First-principles data

According to optPBE-vdW, the MgSnPAs (010) surface in Cc (8.5 Å thick film) has a VBM depth below vacuum of 5.5 eV.

According to HISS+SOC, the intermetallic ScPtNiGa (10-10) surface in P6_3mc (3.6 Å thick film) has an E_vac − EF of 3.8 eV.

At the HSE06 hybrid DFT level, an Ag_Zn center in intermetallic Pt2PdZn4 in I4/mmm (1/16 substitution) shows an electronic DOS in a window of about ±0.4 eV centered on the Fermi energy of 0.215 states/eV per atom.

According to r2SCAN meta-GGA, a V_Ga^× center (5-fold site) in Ba2AuGa3Ge4 (barium gold gallium germanide) in P-4m2 (40-atom simulation cell) has an average nearest-neighbor outward relaxation at the defect site of -0.023 Å and a largest displacement magnitude among host-lattice atoms of 0.078 Å.

At the DFT (PBEsol) level, a Br_Te center in NaCl-type NpTe (1/16 substitution) shows an a-axis lattice constant of 6.079 Å, an average nearest-neighbor distance at the 6-coordinate dopant site of 2.974 Å and a relative change in volume per atom of -0.978 %.

According to DFT-LDA, the MgPbSSe (11-20) surface in P-6m2 (8.0 Å thick film) has a CBM depth below vacuum of 3.7 eV.

At the DFT (PBEsol) level, a Zn_Al center (next to 3 As and 1 Sb) in In5Al2As4Sb3 in Cm (1/6 substitution) shows a theoretical energy separation between the highest filled and lowest empty states of 0.000 eV.

At the DFT (PBEsol) level, a Bi_Te center (site 2 of 4) in CdZn6Se3Te4 in Cm (1/12 substitution) (remark: doubtful: the moment doesn't fit the electron count, so bands are partly filled on this k-mesh) shows a net μ_spin per cell of 0.572 Bohr magnetons and a maximum local spin moment of 0.105 Bohr magnetons.

According to DFT (PBEsol), a Li_Cd center in double perovskite Ba2CdWO6 in Fm-3m (1/4 substitution) (remark: doubtful) has a net μ_spin per cell of 0.996 Bohr magnetons.

At the SevenNet-l3i5 (machine-learned potential) level, intermetallic AgCu2 in I4/mmm shows a ΔHf of 0.1 eV atom⁻¹.

At the DFT-LDA level, a N_O center (site 8 of 8) in MgSn3Zn4O8 (magnesium tin zinc oxide) in Pm (1/16 substitution) shows a net μ_spin per cell of 1 Bohr magnetons and a maximum local spin moment of 0.492 Bohr magnetons.

At the r2SCAN meta-GGA level, K2CuSb (potassium copper antimonide) in Cmcm shows an average volume per atom of 32 Å3/atom.